transition-state theory with Eckart tunneling on PBE0-D3(BJ)//ωB97X-D3(BJ) run on gas-phase reaction HfI4 + Si(OH)3(Si(OH)3) → Hf(Si(OH)3)I3 + SiI(OH)3, second reactant: a molecular model of an oxygen vacancy, which is an Si-Si bond; surface modeled: silica (remark: not checked against measurements; the pair has a much lower bound form, so the molecule may stay on the site instead; another of the model's groups binds in the highest saddle, which may lie too low) finished: log10 of the bimolecular rate constant in cm³/(molecule·s) at 100 °C (high-pressure limit) = -24.7, log10 of the bimolecular rate constant in cm³/(molecule·s) at 200 °C (high-pressure limit) = -23.0, log10 of the bimolecular rate constant in cm³/(molecule·s) at 300 °C (high-pressure limit) = -21.8, log10 of the bimolecular rate constant in cm³/(molecule·s) at 400 °C (high-pressure limit) = -20.9
scalar-relativistic r²SCAN run on an isolated pair of neutral Ge and Tc atoms, lowest electronic state found, classical scattering by the repulsive part of the potential, Tc striking Ge at rest, by laboratory energy (remark: not checked against measurements) finished: nuclear stopping cross section at 235 eV = 498 eV Å², nuclear stopping cross section at 704 eV = 936 eV Å², nuclear stopping cross section at 2348 eV = 1690 eV Å², nuclear stopping cross section at 7044 eV = 2740 eV Å²
DD-RSH-CAM run on cubic diamond (C), selenium substitutional finished: nearest-neighbour Se–C distance, charge state -1 = 1.82 Å, displacement of Se from the lattice site in charge state -1 = 0.28 Å
r²SCAN+rVV10 run on a Ge dangling bond (backed by two Ge and one O) near the interface of GeO2 on Ge(001), 0.9 Å into the Ge from interface 1, total charge 0, reaction: Ge• + H2 → Ge-H + H (remark: one path at one site in one model; the released atom ends up bonded, not free; not checked against measurements) finished: initial-state energy, E_IS, with the lone neutral dangling bond and H2 in the gas phase as the energy zero = 0.28 eV, relative energy of the transition state (zero: separated neutral dangling bond and H2 gas molecule) = 1.57 eV, ΔE_rxn (separated reactants → separated products) = 1.66 eV
LAK on r²SCAN geometries run on amorphous In-Ga-Zn-O (In:Ga:Zn = 1:2:1), O atom (bonded to 2 In and 1 Ga; 3.67 Å from the defect) at interstitial H (charge -1; as a hydroxyl; nearest metals Ga at 2.4 Å, Zn at 2.5 Å, Zn at 2.5 Å, In at 2.6 Å and Ga at 2.8 Å) (remark: such values missed their lab check; a learned potential made the glass; metals trap two of the electrons, and in HSE06 such forms are almost never as stable as charge +1) finished: ¹⁷O C_Q = 4.95 MHz
r²SCAN run on amorphous In-Zn mixed oxide with a molar In-to-Zn ratio of 5:1, O atom (bonded to 3 In and 1 Zn; 2.87 Å from the defect) at interstitial H (charge +1; as a hydroxyl; nearest metals Zn at 2.2 Å, In at 2.5 Å, In at 2.5 Å, Zn at 2.7 Å and In at 2.8 Å) (remark: such values missed their lab check; a learned potential made the glass) finished: ¹⁷O C_Q = -1.65 MHz, EFG tensor asymmetry = 0.44
a mean-field microkinetic model on rev-vdW-DF2 (worse than guessing on published processes) run on three-step Ni(Me-AMD)2/SiCl4/H2 thermal ALD process for NiSi2 on Si-terminated NiSi2(111), doses: 10 Pa for 2 s then 100 Pa for 10 s then 100 Pa for 10 s, with 5 s purges, Me-amd: N,N'-dimethylacetamidinate (remark: this model missed its lab check; growth from the precursor alone may be false; the precursor already loosens a ligand as it lands; the model has no sink for the precursor's carbon, so any that stays limits growth; saturation is unsure, as dense layers rebuild the surface; no growth of NiSi2, with solid Si3N4 favoured; that may be false, as this functional puts deposition too far uphill; not yet steady) finished: net Ni atom uptake per ALD cycle at 100 °C = 0.013 atoms/nm², net Si atom uptake per ALD cycle at 100 °C = 0.00 atoms/nm²
ωB97M-V//ωB97X-D3(BJ) run on the gas-phase dissociative electron attachment e⁻ + CF2ClBr → CFClBr⁻ + F (remark: not checked against measurements) finished: reaction threshold energy from thermochemistry at 0 K = 2.71 eV
r²SCAN on HSE06 geometries run on beta-Ga2O3 in C2/m, defect pair of nitrogen at the oxygen position and nitrogen at the oxygen position, charge +1, spin 1/2, on the O site with 3 Ga at a mean 1.87 Å and the O site with 3 Ga at a mean 1.87 Å, about C2h symmetry, nucleus: Ga with 6 O at 1.91 to 2.12 Å, 4.35 Å from the atom with the most spin, mean of 4 alike (remark: this charge is never the stable one; the isotropic part lacks core polarization; in a test radical the isotropic part was over 25% off the all-electron value) finished: isotropic hyperfine parameter a(⁶⁹Ga) = -3.72 MHz, dipolar hyperfine coupling T(⁶⁹Ga) (A∥ = A_iso + 2T) = 0.16 MHz
PBE0-D3(BJ)//ωB97X-D3(BJ) run on gas-phase dissociative ionization e⁻ + InMe2(iPr) → InMe2⁺ + iPr + 2 e⁻ (remark: not checked against measurements) finished: reaction threshold energy from thermochemistry at 0 K = 7.94 eV
r²SCAN+rVV10 run on Au adatom on free-standing monolayer GaSe finished: stable charge state at midgap Fermi level = 0.00 e
r²SCAN run on interstitial hydrogen in amorphous indium gallium zinc oxide (In:Ga:Zn = 2:3:1), mean value over samples (remark: a learned potential made the glass; not checked against measurements; the RPA puts such levels lower in energy) finished: charge transition level ε(+1/-1) below the CBM using the lowest-energy site of each charge state (-1 state restricted to the hydride) = -0.96 eV